Simulation summary

- BaAgGa₃ (space group I4mm, tetragonal), (100)-oriented surface, film thickness 4.5 Å: PBEsol surface formation energy 0.85 J m⁻²
- IrGe (space group Pnma, orthorhombic), (100)-oriented surface, film thickness 8.3 Å: r2SCAN surface formation energy 2.27 J m⁻²
- Ba2VS4 (space group I4/mmm), (001) surface, 15.6 Å film: PBEsol surface formation energy 0.33 J m⁻²
- SrNbIr₂Al (space group I4̄m2, tetragonal), Nbᵢ⁰ defect, 25-site supercell, all Δμ = 0 relative to the elemental phases: PBEsol formation energy 1.99 eV
- Yb₇Au₃ (space group P6₃mc, hexagonal), Y_Yb defect (site 1 of 3), on 1 of 28 sublattice sites: r2SCAN length of lattice vector a 10.13 angstrom, c lattice constant 6.396 angstrom, mean dopant–neighbour distance over the 3 closest atoms 2.921 angstrom, atomic volume change ΔΩ/Ω0 0.074 %
- Cd3S2Te (space group P63mc), (10-10) surface, 11.1 Å film: HISS (remark: doubtful: it includes the strain energy of another functional's geometry) surface formation energy 0.26 J m⁻²
- ordered Y₂Si₀.₅Ge₀.₅S (space group I4̄m2, tetragonal), (100)-oriented surface, film thickness 11.3 Å: PBEsol E_vac − EF 3.80 eV
- ScGeSb₃Te₇ (space group P3m1, trigonal), Ge_Te⁰ defect (site 2 of 7), 36-site supercell, all Δμ = 0 relative to the elemental phases: rVV10 formation energy 1.30 eV
- Ta₃CN₂ (space group P6̄m2, hexagonal), H_N defect (site 1 of 2), on 1 of 16 sublattice sites: PBEsol substitutional energy 4.07 eV
- LaScNiP₂ (space group P6₃mc, hexagonal): HSE06 (remark: doubtful: the average over energy may be far from the value at the Fermi level itself, and can even change the other way) density of states within about 0.4 eV of the Fermi energy 0.118 states/eV per atom
- ScPdP (space group Pnma, orthorhombic), (001)-oriented surface, film thickness 3.7 Å: TASK conduction band minimum below the vacuum level 3.06 eV
- AcCd2BiO6 (space group R3), N substituting for O (site 1 of 2), 1 in 18: DD-RSH-CAM calculated HOMO-LUMO gap 2.657 eV, total spin magnetic moment of the cell 1 μB, largest on-site spin moment 0.853 μB